Simulation summary

## Hg9Li in Pmmm
HISS results
mean atomic volume: 24.0 Å3/atom

## α-carbon monoxide
rev-vdW-DF2 results
mean atomic volume: 21.1 Å3/atom